formula	space group	theory	result
KCu2CrCl8	P-1, No. 2	r²SCAN+U+rVV10	conduction-band effective mass 13.00 m_0
AgFeP2O7	P21/c, No. 14	r²SCAN+U	oxygen 2p occupation number per atom 5.1; occupied O 2p band centre relative to the VBM -3.77 eV
Cu2Al2TeS3	C2, No. 5	r²SCAN	linear pressure coefficient of Eg 20.0 meV/GPa; theoretical volumetric deformation potential of the energy gap -1.53 eV; theoretical dE_g^dir/d ln V -1.53 eV; modulus of hydrostatic compression 76.8 GPa
HfTiPd4Zn2	P4/mmm, No. 123	r²SCAN	bulk modulus B0 166 GPa
Sr2Hf3O8	C2/m	r²SCAN	bulk modulus B0 119 GPa
Cs3BaMg2H9	P-3m1	r²SCAN	theoretical band gap 3.01 eV
Ti4Mn3Ir	Pmmm, No. 47	r²SCAN	abs. cross section per particle volume (small sphere in water, 400–700 nm) 9.7 μm²/μm³; abs. cross section per particle volume (small sphere in water, 700–1350 nm) 4.3 μm²/μm³
Mg8Pd2Sn	Imm2, No. 44	r²SCAN	absorptive part of the interband relative permittivity at 3 eV 8.4; absorptive part of the interband relative permittivity at 5 eV 3.3
BaCa2Cu	Cmcm, No. 63	r²SCAN	electric field gradient Vzz at Ba -5.44 ×10²¹ V/m²; EFG asymmetry (Ba) 0.91; magnitude of CQ(Ba) 31.0 MHz; highest Ba NQR frequency 17.5 MHz; electric field gradient Vzz at Ca 0.97 ×10²¹ V/m²; EFG asymmetry (Ca) 0.51
LiVO2F2	P21/m, No. 11	HSE06	theoretical band gap 3.53 eV
TlGa2UBr8	P2/m	r²SCAN+rVV10	energy offset ΔE to the next same-spin valence band 0.10 eV
La5Cu2Zn5	C2/m, No. 12	r²SCAN	L* value 83; a* (CIELAB colour) 0.00; b* 8; chroma in the CIE L*a*b* colour space 8